DFT results

r²SCAN run on orthorhombic ordered Si0.5Ge0.375Sn0.125 (Cmm2), neutral Ge monovacancy (next to 1 Ge, 2 Si and 1 Sn), 32-atom supercell finished: computed ε(lowest unoccupied) − ε(highest occupied) = 0.000 eV
vdW-DF3-opt2 run on tetragonal Au2RhSc3 (P4/mmm) (remark: doubtful) finished: density of electronic states g(E) within roughly 0.2 eV on either side of the Fermi level = 0.792 states/eV per atom